Simulation summary

DFT (LDA) predicts that a gold-on-rhodium substitution (Au_Rh) in ScMnRh₂ in Fm3̄m, no. 225 (substitution level 1/16) has a density of states within about 0.4 eV of the Fermi level of 0.510 states/eV per atom, a spin polarisation near the Fermi level of 31.88 % and a largest spin moment on one atom of 3.606 μB. HLE17 gives a (100)-oriented surface of FrLiPo in P4/nmm, no. 129 (15.4 Å thick) an ionization energy of 4.36 eV. DFT-HSE06 gives a (010)-oriented surface of CsVCl₆ in C2/m, no. 12 (17.2 Å thick) a computed band gap of 1.95 eV. MS-PBEl gives a chromium-on-gallium substitution (Cr_Ga) in rhombohedral lanthanum gallate (substitution level 1/8) (remark: doubtful: it includes the strain energy of another functional's geometry) a substitution energy of -1.07 eV. HSE06+D3(BJ) predicts that gold(I) iodide (AuI) in C2/m, no. 12 has an electron effective mass of 0.35 electron masses. DFT (LDA) predicts that a copper-on-manganese substitution (Cu_Mn) in CrB-type manganese monoboride (substitution level 1/12) has a density of states within about 0.4 eV of the Fermi level of 0.758 states/eV per atom, a spin polarisation near the Fermi level of 21.78 %, a net spin moment of the cell of 16.49 μB and a largest spin moment on one atom of 1.777 μB. DFT-r2SCAN predicts that In substituting for Pd (11-fold site) in Pd2Ge in P31m (1 in 18) has a substitution energy of 1.00 eV. v2-sregTM predicts that a (0001)-oriented surface of RhNi₃ in P6₃/mmc, no. 194 (8.2 Å thick) has a spin polarisation near the Fermi level of -67.57 % and a largest spin moment on one atom of 0.930 μB. DFT-r2SCAN predicts that a tin-on-germanium substitution (Sn_Ge) (site 1 of 2) in Si₃CGe₂ in P3m1, no. 156 (substitution level 1/8) has a lattice constant a of 3.681 Å, a lattice constant c of 9.151 Å, a mean distance from the doped site to its 4 nearest neighbours of 2.475 Å and a change in volume per atom of 2.506 %. MACE-MPA-0 (machine-learned potential) gives a palladium-on-gold substitution (Pd_Au) (site 2 of 5) in TiAu₉ in C2/m, no. 12 (substitution level 1/27) a substitution energy of -0.45 eV. HISS predicts that TiCo₂Al₅ in P2/m, no. 10 has a density of states within about 0.4 eV of the Fermi level of 0.324 states/eV per atom. DFT-PBEsol predicts that the (100) surface of La2Sc2Bi2P in I4/mmm (4.8 Å film) has a surface energy of 0.85 J/m². DFT-r2SCAN predicts that a (101)-oriented surface of LaSc₅Zn₄ in P4/mmm, no. 123 (6.5 Å thick) has a surface energy of 1.43 J/m². DFT (LDA) predicts that neutral hydrogen in an interstitial position (Hᵢ) in Al₂NP in Pmn2₁, no. 31 (32-atom supercell, elemental reference states) (remark: doubtful: it includes the strain energy of another functional's geometry) has a formation energy of 0.20 eV. PET-MAD-S 1.6 (machine-learned potential) gives Sr3Pd6Sn3AsP2 in Fmm2 a volume of 21.2 Å³ per atom. AM05 gives Al substituting for Mg in D019 Mg3Y in P63/mmc (1 in 18) a density of states within about 0.4 eV of the Fermi level of 0.727 states/eV per atom.